Calculated properties

B3As2Sb in Imm2, +1.5% strain applied along the [010] axis by GGA-PBEsol => longest B–neighbour distance in the first coordination sphere 2.275 Å, average Poisson strain -0.226 %
B3P2Sb in Imm2, at 6 GPa by r²SCAN => longest B–neighbour distance in the first coordination sphere 2.180 Å, volume change -3.789 %
AlBN2 in Pmc21, biaxial ε∥ = -2.4%, (100) plane by r²SCAN => longest B–neighbour distance in the first coordination sphere 1.684 Å, lattice strain Δd/d0 of the (100) planes 1.312 %
In2AlBAs4 in Amm2 by r²SCAN => longest B–neighbour distance in the first coordination sphere 2.322 Å
orthorhombic WB, +2.4% strain applied along the [010] axis by r²SCAN => longest B–neighbour distance in the first coordination sphere 1.852 Å, average Poisson strain -0.799 %
RuB2 in Pmmn by r²SCAN => longest B–neighbour distance in the first coordination sphere 1.882 Å
SrBiBS4 in C2/m, biaxial ε∥ = +1.2%, (100) plane by r²SCAN => longest B–neighbour distance in the first coordination sphere 1.807 Å, lattice strain Δd/d0 of the (100) planes -0.780 %
CoB in Pnma, -0.8% biaxial strain in the (001) plane by r²SCAN => longest B–neighbour distance in the first coordination sphere 2.111 Å, lattice strain Δd/d0 of the (001) planes 0.676 %